Computed values

Within HSE06 on r2SCAN geometries, an O atom (bonded to 1 In, 2 Ga and 1 Zn; 3.53 Å from the defect) at interstitial H (charge +1; as a hydroxyl; nearest metals In at 2.5 Å, In at 2.7 Å, Ga at 2.7 Å, Ga at 2.9 Å and In at 3.1 Å) in amorphous InGaZnO4 (remark: such values missed their lab check; a learned potential made the glass) is found to have a C_Q(¹⁷O) of -2.32 MHz.